Computed values

| crystal | symmetry | case | theory | remark | strain component in the direction normal to (001) [%] |
|---|---|---|---|---|---|
| Co2Pt2PdNi | P4mm | +0.75% biaxial strain in the (001) plane | DFT (PBEsol) | - | -0.865 |
| CuPTe3 | P4_2/mnm, #136 | -0.75% biaxial strain in the (001) plane | r2SCAN meta-GGA | - | 0.730 |
| PdAu4Ag3 | I4/mmm, #139 | -1.2% biaxial strain in the (001) plane | r2SCAN meta-GGA | - | 1.984 |
| ordered Cs0.5Na0.5Br | P4/nmm, #129 | -1.5% biaxial strain in the (001) plane | HSE06 hybrid DFT | - | 0.624 |
| Co2B | I4/mcm, #140 | -1.2% biaxial strain in the (001) plane | DFT (PBEsol) | - | 1.384 |
| GdCoPb5 | P4/mmm | +1% biaxial strain in the (001) plane | DFT (PBEsol) | - | -0.921 |
| CrCoPt2 | P4/mmm, #123 | +3% biaxial strain in the (001) plane | DFT (PBEsol) | doubtful | -2.730 |
| Y5NiSe4 | I4/m, #87 | +1.6% biaxial strain in the (001) plane | r2SCAN meta-GGA | - | -0.520 |